First-principles data

When Hg4ZnSeTe4 [I-4m2] (+1% biaxial strain in the (001) plane) is calculated with r2SCAN, the (001) out-of-plane strain is -1.359 %. We ran PBEsol on CsNaCd2P2 [No. 99] (remark: doubtful: the gap is so narrow that the bands may be inverted) and found that its harmonic mean of the directional hole effective masses is 0.449 m0. When KGaS2 [No. 122] is calculated with SCAN0, the calculated lowest direct band-gap energy E_dir is 4.708 eV. When Ca2LuAu7P3 [No. 119] is calculated with r2SCAN (remark: without LO-TO splitting), the ω_max(Γ) is 331 cm⁻¹.